- CH3N2ORb [Pbca]: r²SCAN+rVV10 volume 11.2 Å³/atom
- FrRb2PtO4 [No. 71]: DFT-r2SCAN formation energy -1.19 eV/atom
- Hf3Co2Rh [P4/mmm]: DFT-r2SCAN bulk modulus 164 GPa
- LaPdAu4 [P-6m2]: DFT-r2SCAN reflectance (450 nm) 49 %, reflectance (550 nm) 51 %, reflectance (633 nm) 53 %, reflectance (650 nm) 53 %
- Y5Sb4Te [No. 139]: r²SCAN+rVV10 states at the Fermi level 0.20 per eV per atom
- Sc6PdZn3 [No. 11]: DFT-r2SCAN field gradient Vzz (Pd) -3.07 ×10²¹ V/m², field gradient's asymmetry (Pd) 0.94, quadrupole coupling size (Pd) 48.9 MHz, highest NQR line (Pd) 13.1 MHz
- Sr3Cu2In7 [No. 166]: DFT-r2SCAN interband ε2 (3 eV) 10, interband ε2 (5 eV) 4.2
- Nb2NiSeS4 [No. 63]: r²SCAN+rVV10 interband ε2 (3 eV) 6.6, interband ε2 (5 eV) 10